formula; space group; theory; epitaxial strain on MgAl2O4(001) (best simple symmetry-preserving lattice match) [%]
tetragonal Co5Ta3B2; No. 127; DFT-r2SCAN; 8.1